Simulation summary

Calculations on a molybdenum dopant on an yttrium site in cubic Y2O3 (Ia-3) (8a site, CN = 6 (O), d_avg = 2.28 Å) with r²SCAN with HSE06 band edges yield a maximum stable charge state, q_max of 3 e.